C$_{18}$H$_{8}$N$_{4}$O$_{2}$ (P2$_{1}$/c), under 4 GPa; DSH; calculated band gap: 2.29 eV
GaSb$_{4}$P$_{2}$As$_{3}$ (R3m); SCAN+rVV10; calculated band gap: 0.00 eV
YIrAgAl$_{5}$ (C2/m), under uniaxial strain of -2% in the [010] direction; r²SCAN+D3(BJ); calculated band gap: 0.00 eV
HfCuCd (P-62m), fixed HfCuZn cell; r²SCAN; calculated band gap: 0.00 eV
CoAlCl$_{6}$ (C2/c); rev-vdW-DF2; calculated band gap: 1.21 eV
Mg$_{6}$Te$_{5}$Se (C2/m); HSE06; calculated band gap: 1.15 eV
PtNi$_{4}$Al$_{5}$ (P4/m), (001) in-plane biaxial strain of -3%; rMS-RPBEl; calculated band gap: 0.00 eV
SrCu$_{2}$O$_{3}$ (Cmmm), under uniaxial strain of +3% in the [001] direction; LDA; calculated band gap: 0.00 eV
ordered CdSn$_{0.5}$Ge$_{0.5}$S$_{3}$ (R3); HSE12s; calculated band gap: 1.34 eV
Ba$_{2}$OHI (P1); r²SCAN50; calculated band gap: 6.38 eV
Si$_{5}$Se$_{5}$S (Cm); HSE06; calculated band gap: 0.00 eV
alpha-bismuth oxide (P2$_{1}$/c); HLE16; calculated band gap: 3.09 eV [measured: band gap = 2.85 eV (α, monoclinic)]